PBEsol, at 300 K with vibrations run on Fe4ZnB4 (P-4m2) finished: atomic volume at 300 K with phonon contributions (PBEsol) = 8.49 Å^3/atom
PBEsol, harmonic run on Ti2MoGe2 (P4/mbm), element: Ge finished: PBEsol rms displacement of Ge along one axis at 298 K = 0.061 Å
G0W0 with the Bethe-Salpeter equation (from r²SCAN) run on CsI2Br (R3m) (remark: estimated for the indirect exciton, with the direct one at 2.49 eV) finished: calculated optical band gap (G0W0-BSE) = 2.14 eV
r²SCAN+rVV10 run on MgSi2B12 (Pnma) finished: crystal density = 2.49 g/cc, energy relative to the most stable decomposition products = -26 meV atom⁻¹, cohesive energy (E_coh) = 5.94 eV per atom